Simulation summary

With MACE-MPA-0 (machine-learned potential), we obtain for neutral antisite iridium on the gold sublattice in ScIrAu2 (P4/mmm) (relative to the pure elements, supercell of 32 atoms) a formation energy of 0.00 eV.
With SevenNet-0 (machine-learned potential), we obtain for a neutral ytterbium monovacancy in CsCl-type YbPd (32-atom supercell, Pd-rich conditions) a formation energy of 0.35 eV.